DFT results

orthorhombic Ag2SnTiTe4 (space group Fmm2, orthorhombic) was studied in HSE06, where its calculated band gap equals 0.48 eV.